| compound | symmetry | system | theory | density of states within about 0.4 eV of the Fermi level [states/eV per atom] |
|---|---|---|---|---|
| NbRh | #123 | - | PBEsol | 0.856 |
| CaAl₂Si₂ | #164 | gallium-for-aluminum substitution, 16.7% Ga | RPBE | 0.144 |